Computed values

## SnB₄S₇ (Pmn2₁)
r2SCAN shifted to the HSE06 gap results
photon energy hν at the 1 per micron onset of direct absorption: 3.43 eV
theoretical optical absorption onset relative to E_g: 0.41 eV
photon energy hν at the 10 per micron onset of direct absorption: 3.62 eV
α_direct at λ = 589 nm: 0.00 per μm
ideal solar conversion efficiency of a 0.5 micron thick PV cell without phonon-assisted absorption: 1.6 %

## LaAuSn₂ (P2₁/m)
r2SCAN results
L* (CIELAB colour): 79
CIE 1976 a* coordinate: 1
CIELAB b* (+ yellow, − blue): -1
CIELAB chroma C*: 1

## C12H18ClNO2 (P21)
r2SCAN+rVV10 results
m*_DOS (electrons): 2.8 m₀
300 K effective density of conduction-band states N_C: 1.2e+20 cm^-3
energy separation to the next conduction band: 0.35 eV
effective mass of a hole (m*_h): 3.3 m₀
DOS effective mass m*_DOS (holes): 8.5 m₀
effective density of states at the valence band edge at 300 K: 6.2e+20 cm^-3

## Ba₄Pd₂Cu (Cm)
r2SCAN results
ρλ figure of merit along the worst transport axis: 61.4 ×10⁻¹⁶ Ω m²